Simulation summary

When a shorted capacitor of polar (Pca21) Hf0.5Zr0.5O2 (001) between N-ended TiN(111) electrodes (8 cation planes thick, ordered alloy, rock-salt TiN strained to fit the film, abrupt single-domain model, polarization counted from cubic fluorite, planes counted from the interface that the polarization points away from) is calculated with r2SCAN+rVV10 (remark: not checked against measurements; an electrode reconstructed), the mean net Bader charge on the cations of cation layer 1 is 2.62 e, the mean net Bader charge on the cations of cation layer 2 is 2.67 e, the mean net Bader charge on the cations of cation layer 3 is 2.67 e, the mean net Bader charge on the cations of cation layer 4 is 2.67 e, the mean net Bader charge on the cations of cation layer 5 is 2.67 e and the mean net Bader charge on the cations of cation layer 6 is 2.67 e. When the transition state for diffusion of F into the stepped Rh(211) surface (1.4 × 10¹⁴ F atoms/cm², between the preferred subsurface site in the top 2.15 Å and the preferred site 2.15–4.3 Å deep) is calculated with rev-vdW-DF2 (remark: the saddle leads to a state with a displaced host atom), the maximal displacement magnitude among host atoms is 0.89 Å and the elastic energy of the host crystal is 3.25 eV. We ran PBEsol on S migration by the interstitial mechanism in anatase TiO2 (I41/amd) (path: the lowest for long-range travel, charge +2) (remark: not checked against measurements) and found that its lowest eigenvalue of the saddle-point elastic dipole tensor relative to the orientation-averaged ground state (positive for lattice expansion) is -2.4 eV, its ΔP2 (ΔP1 ≤ ΔP2 ≤ ΔP3), principal values of the saddle-point elastic dipole minus the orientation-averaged ground-state dipole, positive = expansive is 2.4 eV and its max. principal value of the migration dipole tensor, transition state minus orientational average of the ground state (> 0 for expansion) is 5.8 eV. When the etch step (*O)2SiF2 + HF(g) + H2O(g) → (*O)SiF3 + *OH + H2O(g) (HF breaking the Si-O back bond, with H2O as the proton's relay; once the site has reacted with 1 HF) on α-SiO₂ (cristobalite) (101) functionalized with 4.9 NH₂ groups per nm² (cell area 1.63 nm²) is calculated with HSE06-D3(BJ)//r2SCAN+rVV10 with a ωB97M-V cluster correction (remark: r2SCAN+rVV10 missed its lab check on barriers; the surface is metastable, as it has a lower form), the forward barrier from the adsorbed state is 1.27 eV, the transition state energy ETS referenced to the free reactants is 0.07 eV and the reverse activation energy relative to the adsorbed products is 0.86 eV. We ran HSE06 on nitrogen on the oxygen site with added hydrogen near the interface of a-Al₂O₃ on a-In₃GaZn₂O₈ (z = 6.9 Å into amorphous In₃GaZn₂O₈, with z = 0 at interface 1) (remark: one site in one model; its depth differs with its charge) and found that its net spin moment of the cell at charge +5 is 1 μ_B and its maximum on-site spin moment from Hirshfeld partitioning, on N, charge state +5 is 0.58 μ_B. When NH₂N(a) → NH₂(a) + N(a) on the Ir(100) facet is calculated with rev-vdW-DF2, the N–N separation in the transition state of the bond undergoing scission is 1.90 Å, the imaginary frequency of the transition state (magnitude, rigid slab) is 374 cm^-1, the net charge on the adsorbate at the saddle point (Bader partitioning) is -0.58 e and the zero-point energy correction to the forward activation energy is -0.05 eV. We ran rev-vdW-DF2 on solid Hf(C9H20N3)2Cl2 (C9H20N3 has SMILES CCN=C([N-]C(C)(C)C)N(C)C) (molecular crystal, space group P21/c, 4 formula units per primitive cell, hypothetical packing copied from the Zr analogue, an ordered model of a disordered crystal) (remark: this method missed its lab check on differences between like compounds; this functional's sublimation energies depend on the pseudopotentials) and found that its vibrationless sublimation energy Δ_subE at 0 K is 162.8 kJ mol⁻¹, its enthalpy of sublimation at 298 K, estimated as the static sublimation energy minus 2RT is 157.9 kJ mol⁻¹, its negative of the intermolecular contribution to the lattice energy (−U_inter) is 172.1 kJ mol⁻¹ and its molecular relaxation energy (gas-phase minimum minus isolated molecule at its crystal geometry) is -9.3 kJ mol⁻¹. When PtAl₂ (No. 225) (fluorite structure, equibiaxial tensile strain in the (110) plane, relaxed along the plane normal) is calculated with r2SCAN (remark: past the first instability in r2SCAN), the strain energy at 4% biaxial strain is 25.3 meV/atom, the strain energy at 4.5% biaxial strain is 30.9 meV/atom, the strain energy at 5% biaxial strain is 36.5 meV/atom, the strain energy at 5.5% biaxial strain is 42.2 meV/atom and the strain energy at 6% biaxial strain is 47.5 meV/atom. When In₂O₃:Se (Ia-3, [Se] = 9.5×10²⁰ cm⁻³, 3.12% of In sites) (charge-neutral periodic doping, site bonded to 6 oxygen atoms, cell fixed to the undoped r2SCAN lattice, dopant site symmetry 1, no spin-orbit interaction) is calculated with TASK on r2SCAN geometries (remark: not checked against measurements; another form is close in energy, and other methods may prefer it), the Fermi energy measured from the bottom of the conduction band for rigid filling of the undoped host bands with as many electrons is 1.110 eV and the g(EF) of the undoped host in the rigid-band model at equal electron concentration is 1.6e+21 per eV per cm³. When the reaction Al-O + H2O → Al-OH + H-O of one molecule with one Al-O bond in LaAlO₃ with an amorphous structure (local environment of one typical 1.73 Å bond: 4 O around the attacked Al, 2 Al and 2 La around the departing O, with angles of 84°, 118° and 131° to the bond at the latter) is calculated with r2SCAN+rVV10 (remark: this method missed its lab check on reaction energies; a learned potential made the glass; other bonds change too; the search is unsure in glasses with a metal; the attacked bond doesn't fully break), the Gibbs free energy of reaction at 25 °C with each gas at 1 bar is 1.39 eV, the Gibbs free energy of reaction at 400 °C with each gas at 1 bar is 2.03 eV and the Gibbs free energy of reaction at 900 °C with each gas at 1 bar is 2.85 eV. When an F atom (in F4S; bonded to S, and to La of the surface; F-S 1.58 Å, F-surface La 3.00 Å) of reacted SF6 (split into F4S (on La) and 2 × F (on La)) on clean h-La₂O₃(0001) surface (surface coverage 0.83 nm⁻²) is calculated with r2SCAN+rVV10 (remark: other products may be lower), the perpendicular height above the outermost heavy atom of the adsorbate-free substrate is 2.5 Å. We ran RPBE-D3(0) on r2SCAN+rVV10 geometries on a single Si atom on a pristine freestanding 1H-WS₂ monolayer (remark: r2SCAN+rVV10 missed the one such barrier measured; bonds of the sheet break open; the atom probably desorbs more easily than it passes; assumes that the spin changes freely; partly strain, at r2SCAN+rVV10's lattice constant) and found that its through-sheet diffusion barrier measured from the landing position is 3.52 eV. We ran TASK on r2SCAN+rVV10 geometries on a shorted FeCAP made of (001)-oriented Pca21 HfO₂ and Mo(110) electrodes (8 cation planes thick, bcc Mo strained to fit the film, abrupt single-domain model, polarization counted from cubic fluorite, with 1 O added for each outermost cation at its top interface, polarized toward the top interface) (remark: the same calculation in HSE06 missed its lab check) and found that its electron Schottky barrier height with polarization pointing away from the interface is 2.32 eV, its conduction-band offset from the electrode Fermi level (P toward the interface) is 2.39 eV, its depth of the valence-band maximum below the electrode Fermi level (P away from the interface) is 3.50 eV and its depth of the valence-band maximum below the electrode Fermi level (P toward the interface) is 3.44 eV. When a Na-on-Zn substitution complexed with an Al-on-Zn substitution in cubic ZnS (charge 0, Cs symmetry, local vibrational mode: the highest of 5 found about its light atoms, mainly a stretch of S-Al) is calculated with r2SCAN (remark: the defect has a further local mode, which wasn't calculated), the isotopic shift of the harmonic frequency on replacing ³²S with ³⁴S at one site 2.22 Å from the Al atom of the defect is -4.8 cm^-1. When AlH2Cp adsorbed on Al/Cu-terminated θ-CuAl2(101) is calculated with rev-vdW-DF2, the shortest interfacial Al–Cu bond, adsorbate Al to surface Cu is 2.37 Å, the shortest Al_ads–Al_surf distance is 2.79 Å, the shortest interfacial C–Al bond, adsorbate C to surface Al is 2.42 Å, the shortest interfacial H–Al bond, adsorbate H to surface Al is 1.77 Å, the longest Al–C bond in the adsorbed species is 2.55 Å and the longest C-C bond length in the adsorbate is 1.44 Å. When a F-on-O substitution complexed with a C-on-O substitution in o-HfO₂ (No. 29) (charge 0, spin 1/2, on the O site with 3 Hf at a mean 2.10 Å and the O site with 4 Hf at a mean 2.18 Å, about C1 symmetry, nucleus: Hf with 6 O at 2.04 to 2.29 Å and 1 C at 2.23 Å, 2.23 Å from the atom with the most spin) is calculated with DD-PBE0 on HSE06 geometries (remark: this charge is never the stable one; the electron may be partly the host's own; the isotropic part lacks core polarization), the A_iso(¹⁷⁷Hf) is 49.8 MHz and the axial part (A∥ − A_iso)/2 of the ¹⁷⁷Hf hyperfine tensor is 6.64 MHz. When 2H-MoTe2 (P63/mmc) with Ru on 4.17% of the Mo sites (5.4×10²⁰ cm⁻³) (bulk layered crystal, periodic array of neutral dopants, at the undoped r2SCAN+rVV10 lattice, site symmetry mm2, no spin-orbit coupling) is calculated with LAK on r2SCAN+rVV10 geometries (remark: not checked against measurements; another form is close in energy, and other methods may prefer it), the E_K − Ec in the undoped host is 0.172 eV, the change on doping of the K conduction-band valley energy relative to EC is -0.035 eV, the Ev − Ev,K (undoped host) is 0.025 eV and the Δ(E_VBM − E_K) of the valence valley at K on doping is 0.001 eV. When a surface Al atom (bonded to 9 Al, and to Ni of the adsorbate; 0.1 Å above the adsorbate-free surface's top heavy atom; one of 3 alike) beside the adsorbed product of the step Ni(CO)4 → Ni(CO)3* + CO* on bare Al(111) surface (surface coverage 0.91 nm⁻²) is calculated with r2SCAN+rVV10 (remark: the product may have lower forms), the minimum Al–Al bond length is 2.82 Å, the length of the longest aluminum–aluminum bond is 2.89 Å and the bond length between surface Al and adsorbate Ni is 2.64 Å. We ran transition-state theory on rev-vdW-DF2 with r2SCAN+rVV10's prefactor on a single Ag adatom on Si(111), with one Cl on each top Si atom (remark: the same calculation in r2SCAN+rVV10 missed its lab check on barriers) and found that its Γ_hop per path in the easiest direction at 25 °C is 2.1e+10 s⁻¹ and its Γ_hop per path in the easiest direction at 100 °C is 5e+10 s⁻¹. When cleavage through a sheet of interstitial C in the (100) plane of Mo (Im-3m) (2.52 C per nm² or 1 per 4 primitive cells of the plane, neutral cell, cut between atomic planes 1.58 Å apart, with C in the crystal before cleaving) is calculated with r2SCAN (remark: r2SCAN probably overstates the clean faces' magnetism), the q_Bader(C) is -1.53 e, the shortest carbon-molybdenum distance is 1.966 Å and the elongation along the sheet normal is 0.23 Å. We ran PBEsol on vacancy-compensated Sc-doped Pca2₁ HfO₂, Sc on 6.25% of cation sites and vacancies on 1.56% of O sites (biaxially strained (+3%) (111) film, single Hf₃₀Sc₂O₆₃ SQS, coherent polarization reversal, O-crossing path through Pbcm (cation planes traversed)) (remark: not checked against measurements) and found that its ferroelectric switching barrier is 179.6 meV per formula unit, its reaction energy of polarization switching, E_final − E_initial, without dopant rearrangement is -5.7 meV per formula unit and its spontaneous polarization Ps (half the switched charge along c) is 73.7 μC/cm². We ran r2SCAN+rVV10 on a Co adatom on Mg(0001) (remark: this method missed its lab check on metal adatoms) and found that its adsorption energy relative to the free atom (negative = bound) is -2.533 eV. When interstitial Y in amorphous Pd₈₀Si₂₀ (largest interstitial voids as initial sites, relaxed, arithmetic mean over sites) is calculated with RPBE on r2SCAN geometries (remark: not checked against measurements; a learned potential made the glass), the formation energy in the Y-rich limit (bulk Y reference) is -1.80 eV and the solution energy at the transition state of the lowest-barrier hop (bulk Y reference) is -0.99 eV. When the aqueous cleavage of the Si-O bond of Si(OH)-O at a corner of the cube Si8O12, whose other corners bear H (a cluster model of SiO2) by acid hydrolysis with H3O⁺ (3 additional explicit H₂O, etchant at 1 mol L⁻¹, associative reaction path) is calculated with r2SCAN-D4/SMD//B3LYP-D4 (remark: this method missed its lab check; in ωB97M-V/SMD it lies below a neighboring minimum, so is no barrier from that side; probably too high, as the hydronium must stay beside the bond), the free energy of the second transition state (2 hydrogen transfers) with respect to the isolated reactants at 25 °C is 92.2 kJ mol⁻¹.